{"formula": "Ge", "xc": "DFT (PBE)", "near-Fermi-level density of states (DOS, window half-width ≈ 0.4 eV) [states/eV per atom]": 0.037}
{"formula": "NiMnCd2O4", "sg": "P3m1, no. 156", "case": "(1+1) SL", "xc": "DFT-LDA", "remark": "not the ground state; doubtful", "near-Fermi-level density of states (DOS, window half-width ≈ 0.4 eV) [states/eV per atom]": 0.492, "largest local magnetic moment (spin contribution) [μ_B]": 3.514}